First-principles data

* BaZnAs2 [Imm2]: r²SCANh volume 25 Å³/atom
* BaSeO3 [P213]: GGA-PBE formation energy -1.9 eV/atom; vs measured: BaSeO3 (P21/m): formation enthalpy = -1036.7 kJ/mol, or -2.1489 eV/atom (powder, 298 K, solution calorimetry)
* LiGdGa [P-62m]: r²SCAN density 5.92 g/cm³, energy above competing phases 50 meV/atom, cohesive energy 3.23 eV/atom, states at Fermi level 0.58 per eV per atom
* LaScNi4B4 [C2]: GGA-PBE formation energy -0.5 eV/atom
* CaNi(SeO3)2 [C2/c]: r²SCAN+U largest atomic moment 1.70 μB, magnetisation 0.00 T, lead of parallel spins over the best other order -1 meV per magnetic atom
* KNb(CN)4 [P422]: GGA-PBEsol density 2.60 g/cm³
* BeP2O6 [P6222]: r²SCAN net magnetic moment 0.0 μB/atom
* CuCrTe2 [R3m]: r²SCAN density 6.45 g/cm³, cohesive energy 3.29 eV/atom, states at Fermi level 0.251 per eV per atom